RPBE run on In2AlPAs2 (010) surface [Cm, No. 8], film 8.2 angstroms in thickness (remark: doubtful: it includes the strain energy of another functional's geometry) finished: surface energy = 0.45 J/m²
MACE-MPA-0 (machine-learned potential) run on LiH (110) surface [Fm-3m, No. 225], film 5.7 angstroms in thickness finished: surface energy = 0.90 J/m²
r2SCAN run on ZrNbC2 [R-3m] finished: density of states within about 0.4 eV of the Fermi level = 0.290 states/eV per atom
PET-MAD-S 1.6 (machine-learned potential) run on InGaPAs [Cm], (010) surface, 6.1 Å film finished: surface energy = 0.72 J/m²
PBE run on Ru2IrNi2Al5 (110) surface [P4mm, No. 99], film 4.2 angstroms in thickness finished: work function = 4.95 eV
rev-vdW-DF2 run on GeBiSbSe4 [R3m, No. 160] (remark: doubtful) finished: mean electron effective mass = 0.18 electron masses
LDA run on Ti2Ag [I4/mmm, No. 139] finished: lattice constant a = 2.852 Å, lattice constant c = 11.81 Å, density = 7.038 g/cm³, mean distance to the nearest neighbour = 2.777 Å, shortest distance between two atoms = 2.739 Å [lab value: a = 2.96, c = 11.85 Å (MoSi2 type (C11b), converted to the accepted unit cell)]
PBEsol run on Ga2NP [R3m], neutral Li interstitial, 28-atom cell finished: largest shift of a host atom = 0.196 Å
HSE06@PBE run on K2WO4 [P-1, No. 2], Mo replacing W, on 1 of 4 sublattice sites finished: calculated widest gap near the Fermi level = 6.233 eV, calculated gap between filled and empty levels = 6.233 eV
PBE+D3(BJ) run on W2Mo2SSe7 [Cm, No. 8], vanadium replacing Mo (site 2 of 2), 12.5% V doping finished: lattice constant a = 25.76 Å, lattice constant b = 3.269 Å, lattice constant c = 5.655 Å, mean distance from the doped site to its 6 nearest neighbours = 2.470 Å, change in volume per atom = -0.679 %
r2SCAN run on AlGaO3 [R3c], neutral Al-on-Ga antisite, 40-atom cell, from the pure elements finished: formation energy = -3.03 eV
HSE06 run on beta-SnTe (001) surface, film 6.3 angstroms in thickness finished: calculated band gap = 0.76 eV [lab value: bulk SnTe (NaCl type, Fm-3m): band gap = 0.18 eV (300 K)]
PBE run on Nb2Cr2CN (110) surface [P4mm, No. 99], film 8.6 angstroms in thickness (remark: doubtful) finished: density of states within about 0.2 eV of the Fermi level = 0.615 states/eV per atom
LDA run on Ag4SeTe [Pc], (010) surface, 8.7 Å film finished: electron affinity = 4.58 eV
PET-OMAD-S (machine-learned potential) run on Zr2PtCu [P4/mmm], (110) surface, 9.4 Å film finished: surface energy = 1.50 J/m²
LDA run on lautite (CuAsS) [Pnma, No. 62], (100) face, film 16.9 angstroms in thickness (remark: doubtful: the gap is so narrow that the bands may be crossed or inverted) finished: calculated band gap = 0.09 eV
PBE run on Al2O3 (11-20) surface [R-3, No. 148], film 7.2 angstroms in thickness (remark: doubtful: it includes the strain energy of another functional's geometry) finished: surface energy = 1.64 J/m² [lab value: Al2O3 (phase not stated): mean surface energy = 0.9 J/m²]
PBE run on HfTiN [Cmmm], neutral N vacancy (next to 4 Hf and 2 Ti), 24-atom cell, from the pure elements finished: formation energy = 4.12 eV
PBEsol run on osbornite (TiN), (001) face, film 6.4 angstroms in thickness finished: density of states within about 0.2 eV of the Fermi level = 0.403 states/eV per atom
PBE+D3(BJ) run on Ba4BiAsSb2O12 [I4/mmm, No. 139] finished: calculated band gap = 0.00 eV
PET-MAD-S 1.6 (machine-learned potential) run on AlGa5Se6, sheet (remark: doubtful: the cell and its end members may not have kept one structure) finished: energy of mixing from GaSe and AlSe as such sheets = -4.569 meV/atom
r²SCAN+rVV10 run on PbSnSSe [Pmm2, No. 25], neutral Pb vacancy defect, 32-atom simulation cell, with respect to the elemental phases (remark: doubtful: it includes the strain energy of another functional's geometry) finished: formation energy = 1.74 eV
PBE+D3(BJ) run on Ca2AsCl [P3m1, No. 156], S replacing Cl, on 1 of 9 sublattice sites finished: calculated widest gap near the Fermi level = 1.716 eV, calculated gap between filled and empty levels = 0.000 eV
PBEsol run on Ag3Al5 [Amm2, No. 38] finished: lattice constant a = 2.899 Å, lattice constant b = 7.978 Å, lattice constant c = 11.24 Å